First-principles data

We ran r2SCAN+rVV10 on an isolated slab with 8 metal-atom layers built from bulk P21/c HfO2 in the (-101) orientation (1 O per face in a 35 Å² surface unit cell, each replaced with 2 Cl) (remark: the same calculation in HSE06 missed its lab check; the k-mesh can miss a band edge) and found that its ionization energy (IE) from the bulk VBM to the mean vacuum level of the two faces is 8.98 eV.

When a free-standing Hf0.5Zr0.5O2 slab (parent phase: tetragonal P42/nmc, orientation: (101), cation layers: 5) (indexing cell 3.6 × 3.6 × 5.2 Å, alternate-plane Hf/Zr order, substitution per face: 2 × (2 F for one O) per 45 Å²) is calculated with one-shot HSE06 on r2SCAN+rVV10 orbitals and geometries (remark: not checked against measurements; the k-mesh can miss a band edge), the IP (surface with the higher vacuum level) is 9.97 eV, the IE (lower-E_vac face) is 9.93 eV, the depth of the conduction band minimum below the higher of the two surface vacuum levels is 3.71 eV, the electron affinity χ at the face with the lower vacuum level is 3.68 eV and the calculated band gap (counting any surface states) is 6.26 eV.